{"compound": "(11-20) ordered Mg0.5Zn0.5O surface", "space_group": "#156", "system": "film 9.8 angstroms in thickness", "method": "r2SCAN meta-GGA", "electron affinity (EA) [eV]": 3.24}
{"compound": "diamond cubic Si", "space_group": "Fd-3m", "system": "(111) surface, 9.5 Å film, hydrogen-capped", "method": "r2SCAN meta-GGA", "electron affinity (EA) [eV]": 3.63}
{"compound": "(11-20) BaSrCuO2Br surface", "space_group": "#160", "system": "film 4.1 angstroms in thickness", "method": "DFT-LDA", "electron affinity (EA) [eV]": 1.76}
{"compound": "Sr2NI", "space_group": "R-3m", "system": "(11-20) surface, 7.9 Å film", "method": "PBEsol+D3(BJ)", "electron affinity (EA) [eV]": 1.17}